Computed values

Crystal & Case & Method & Remark & Result \\
\hline
OOH* on hfac-precovered Ru(0001) (1.3 hfac/nm²) & 1.59 nm² cell, hfac: hexafluoroacetylacetonate & rev-vdW-DF2 & - & net Bader charge on the adsorbate -0.57 e; work function change on adsorption 0.02 eV; highest harmonic wavenumber of the adsorbate 3545 cm-1 \\
gaseous Al(NH2)2 & name: diamidoaluminium & binary-encounter-Bethe (BEB) theory on G0W0 levels//ωB97X-D3(BJ) & not checked against measurements & electron energy at the peak of the ionization cross section 66 eV \\
gas-phase protolysis Ir(cod)Cp + HI → Ir(cod)I + CpH & cod: 1,5-cyclooctadiene & ωB97M-V//ωB97X-D3(BJ) & - & Eckart tunneling factor at the highest transition state (100 °C) 1; Eckart tunneling factor at the highest transition state (200 °C) 1; Eckart tunneling factor at the highest transition state (300 °C) 1; Eckart tunneling factor at the highest transition state (400 °C) 1 \\
α-quartz SiO$_2$ & sulfur–sodium complex (S$_\text{O}$–Na$_\text{i}$), charge 0, spin 1/2, about C1 symmetry, nucleus: Si with 3 O at 1.69 to 1.73 Å and 1 S at 2.24 Å, with the most spin & r²SCAN on HSE06 geometries & - & net spin on the atom (in its Voronoi cell) 0.602 electrons \\
(101)-oriented anatase TiO$_2$ with a clean surface & reaction SiCl3* → SiCl2* + Cl* (further dissociation; following Si2Cl6 → SiCl3* + SiCl3*; the grafted Si is bonded to one O of the surface; SiCl3 = trichlorosilyl), slab model with a 1.16 nm² lateral cell & RPBE//r²SCAN+rVV10 & not checked against measurements; other bonds change too; the initial surface has a lower form & reaction energy -1.24 eV \\
XeF2 adsorbed on Si(100)-(2×1), with one NH2 and one H on each dimer, and every NH2 on the same side of the row & coverage 0.85 per nm², intact & r²SCAN+rVV10 & at best metastable, as a reacted form is lower in r2SCAN+rVV10 & deformation energy of the surface 0.07 eV; deformation energy of the adsorbate 0.00 eV; interaction energy of the deformed adsorbate and surface -0.41 eV; nonlocal dispersion term of the adsorption energy -0.18 eV; zero-point energy change on adsorption 0.01 eV; highest harmonic wavenumber of the adsorbate 521 cm-1 \\
aqueous TaO(OH)$_2$-OTaO(OH)$_2$ + H$_3$PO$_4$ reaction (Ta–O cleavage, Ta$_2$O$_5$ cluster model) & with 3 extra explicit water molecules and 1 M etchant, route where the new group first attaches to the metal & r²SCAN-D4/SMD//B3LYP-D4 & this method missed its lab check; includes the metal's uptake of water; the metal may hold too few waters; forms with a further bridge, which can be much lower, were left out & Gibbs energy of the first intermediate relative to the separated reactants (with the bond whole and a new group other than water on the metal, 25 °C) -121.8 kJ/mol; Gibbs energy of the second transition state relative to the separated reactants (H transfer, 25 °C) -95.8 kJ/mol \\
unmodified gold (111) & ordered monolayer of the carboxylic acid C7H5F9O2 (R-COOH → RCOO* + ½ H2, R = 1H,1H,2H,2H-perfluorohexyl), surface density 3.43 molecules per nm², 1 in each cell & rev-vdW-DF2 & not checked against measurements; without the herringbone reconstruction & reaction energy per molecule (from the uncoated surface and the gas, negative if favourable) -0.13 eV; reaction energy per area (from the uncoated surface and the gas, negative if favourable) -0.5 eV/nm²; work function of the uncoated surface 5.47 eV \\
single F atom adsorbed on free-standing puckered GeSe monolayer & - & r²SCAN+rVV10 & - & most stable charge with Fermi level in mid gap -1 e \\
w-Al$_{0.75}$Sc$_{0.25}$N with 6.25% O on the anion sublattice and 2.08% compensating vacancies on the cation sublattice & uniform switching path through layered-hexagonal, (0001) film, ε$_{biax}$ = +1%, one quasirandom Al$_{35}$Sc$_{12}$N$_{45}$O$_3$ cell & HSE06 on r²SCAN+rVV10 geometries & - & theoretical band gap (at the transition state) 3.10 eV \\
AlN & antimony-on-nitrogen substitution (Sb$_\text{N}$), charge +3, spin 3/2, about C3v symmetry, nucleus: Al with 3 N at 1.82 to 1.83 Å and 1 Sb at 2.55 Å, 2.55 Å from the atom with the most spin, mean of 3 alike & HSE06 & the ground state is unsure; the isotropic part lacks core polarization & isotropic ²⁷Al hyperfine coupling a -6.13 MHz; axial ²⁷Al hyperfine coupling b (A∥ = a + 2b) 4.16 MHz \\
unmodified RuAl (110) surface & ordered monolayer of the thiol C8H18S (R-SH → RS* + ½ H2, R = octyl), surface density 3.99 molecules per nm², 1 in each cell & optB88-vdW on rev-vdW-DF2 geometries & not checked against measurements; r2SCAN+rVV10's magnetism here may be an artefact; noisy by about 0.05 eV & work function of the uncoated surface 4.92 eV \\